First-principles data

Calculations on a RuIrCo3(010) slab (space group Imm2) (7.1-Å-thick slab) with DFT-PBEsol yield a surface formation energy of 3.14 J/m^2.

Calculations on a NbPtSi(001) slab (space group Pnma) (11.0-Å-thick slab) with HSE12 (remark: doubtful: it includes the strain energy of another functional's geometry) yield a surface formation energy of 2.52 J/m^2.

Calculations on the (110) surface of zircon-type ScAsO4 (space group I41/amd) (7.1 Å film) with MACE-MPA-0 (machine-learned potential) yield a surface formation energy of 0.75 J/m^2.

Calculations on a CaSb(10-10) slab (space group P63/mmc) (8.2-Å-thick slab) with DFT-r2SCAN (remark: doubtful: the cells may differ in a second way, such as a distortion that only some of them made, so their differences needn't come from the stated change) yield a surface formation energy of 0.49 J/m^2.

Calculations on the (0001) surface of Ir2In3 (space group P-3m1) (11.0 Å film) with WC (remark: doubtful: it includes the strain energy of another functional's geometry) yield a surface formation energy of 1.12 J/m^2.

With DFT-r2SCAN, we obtain for the (001) surface of Au5Cu6Zn (space group Immm) (17.7 Å film) a surface formation energy of 1.24 J/m^2.

With PET-OMAD-S (machine-learned potential), we obtain for a MgIn8(001) slab (space group I4/mmm) (9.8-Å-thick slab) a surface formation energy of 0.47 J/m^2.

Calculations on a NH4At(110) slab (space group P-43m) (15.4-Å-thick slab) with DFT-r2SCAN yield a surface formation energy of 0.15 J/m^2.

With DFT-HSE06, we obtain for the (110) surface of AgAlO2 (space group I-42d) (7.0 Å film) a surface formation energy of 1.34 J/m^2.

Calculations on the (010) surface of Ti2Nb2CN3 (space group C2/m) (4.6 Å film) with DFT-r2SCAN yield a surface formation energy of 3.03 J/m^2.

Calculations on a barium cobaltite(010) slab (space group Cmcm) (9.6-Å-thick slab) with r2SCAN+rVV10 yield a surface formation energy of 0.83 J/m^2.

With DFT-PBEsol, we obtain for a V8Mo(100) slab (space group I4/mmm) (13.4-Å-thick slab) a surface formation energy of 2.83 J/m^2.

Calculations on the (110) surface of ZrTiPd (space group I4mm) (11.2 Å film) with DFT-r2SCAN yield a surface formation energy of 1.86 J/m^2.

With optB88-vdW, we obtain for an ordered Zr0.75Ti0.25N(100) slab (space group I4/mmm) (9.0-Å-thick slab) (remark: doubtful: it includes the strain energy of another functional's geometry) a surface formation energy of 1.72 J/m^2.

Calculations on a Ca3ZrPd4(110) slab (space group P4/mmm) (12.0-Å-thick slab) with DFT-PBEsol yield a surface formation energy of 0.95 J/m^2.

Calculations on an Y2InN(001) slab (space group Cmcm) (12.0-Å-thick slab) with PET-MAD-S 1.6 (machine-learned potential) yield a surface formation energy of 0.98 J/m^2.

With DFT (LDA), we obtain for the (110) surface of V2Pd3 (space group I4/mmm) (7.6 Å film) (remark: doubtful: it includes the strain energy of another functional's geometry) a surface formation energy of 2.87 J/m^2.

With DFT-HSE06, we obtain for a Fe2Ni3Cu(110) slab (space group P4/mmm) (10.5-Å-thick slab) (remark: doubtful: it includes the strain energy of another functional's geometry) a surface formation energy of 1.74 J/m^2.

Calculations on a Fe3Co3Ni(110) slab (space group I4mm) (6.9-Å-thick slab) with r2SCAN+rVV10 (remark: doubtful: it includes the strain energy of another functional's geometry) yield a surface formation energy of 2.82 J/m^2.

Calculations on the (100) surface of LiFeCl4 (space group I-4) (8.4 Å film) with DFT (LDA) yield a surface formation energy of 0.20 J/m^2.

Calculations on the (101) surface of Hf4FePt (space group P4/mcc) (8.3 Å film) with vdW-DF3-opt2 (remark: doubtful: it includes the strain energy of another functional's geometry) yield a surface formation energy of 2.11 J/m^2.

Calculations on a C40 tantalum disilicide(11-20) slab (5.6-Å-thick slab) with PET-MAD-S 1.6 (machine-learned potential) yield a surface formation energy of 2.36 J/m^2.

Calculations on the (101) surface of Hf4NiAl (space group P4/mcc) (6.1 Å film) with DFT-r2SCAN yield a surface formation energy of 1.97 J/m^2.

Calculations on the (101) surface of Rh5Zn (space group P4/mmm) (10.5 Å film) with DFT-HSE06 (remark: doubtful: it includes the strain energy of another functional's geometry) yield a surface formation energy of 2.29 J/m^2.

Calculations on a HfV3C4(11-20) slab (space group R-3m) (6.0-Å-thick slab) with DFT-r2SCAN yield a surface formation energy of 3.07 J/m^2.

With DFT-r2SCAN, we obtain for a Li2BaCaP2(11-20) slab (space group P-3m1) (6.6-Å-thick slab) a surface formation energy of 0.80 J/m^2.

With DFT-PBEsol, we obtain for a Pb4SnSeTe4(11-20) slab (space group R-3m) (9.0-Å-thick slab) a surface formation energy of 0.33 J/m^2.

Calculations on the (001) surface of LaPb (space group I41/amd) (5.5 Å film) with PET-OMat-S (machine-learned potential) yield a surface formation energy of 0.45 J/m^2.

With PET-OMAD-S (machine-learned potential), we obtain for a TaW2Mo4(010) slab (space group Cm) (7.9-Å-thick slab) a surface formation energy of 3.77 J/m^2.

With DFT-HSE06, we obtain for the (001) surface of PdNi4Cu4 (space group I4/mmm) (7.1 Å film) (remark: doubtful: it includes the strain energy of another functional's geometry) a surface formation energy of 1.05 J/m^2.

With r2SCAN+SOC, we obtain for the (100) surface of MoPd2 (space group Cmcm) (12.3 Å film) (remark: doubtful: it includes the strain energy of another functional's geometry) a surface formation energy of 2.35 J/m^2.

With DFT-PBEsol, we obtain for a BaAg2BiAs(100) slab (space group P4/nmm) (4.7-Å-thick slab) a surface formation energy of 0.66 J/m^2.